First-principles data

[Fe(C₆H₅N₃)(OH)(H₂O)₄]2+ (solvent: water), octahedral, sextet, ligand bound by 1 ring N, protonated at ring N; ligand, in any protonation state: benzotriazole / B3LYP-D4/C-PCM with 12 explicit outer waters (remark: a structure keeps a stray imaginary mode) / mean bond length from Fe to the ligand's ring N: 2.139 Å / mean bond length from Fe to hydroxide: 1.867 Å / mean bond length from Fe to water: 2.100 Å / number of hydrogen bonds donated to the outer waters: 9 / number of hydrogen bonds accepted from the outer waters: 2
[Fe(C₂H₃N₃)(H₂O)₅]³⁺(aq), octahedral, sextet, ligand bound by 1 ring N, protonated at ring N; ligand, in any protonation state: 1,2,4-triazole / B3LYP-D4/C-PCM with 12 explicit outer waters / mean bond length from Fe to the ligand's ring N: 2.108 Å / mean bond length from Fe to water: 2.045 Å / number of hydrogen bonds donated to the outer waters: 10 / number of hydrogen bonds accepted from the outer waters: 2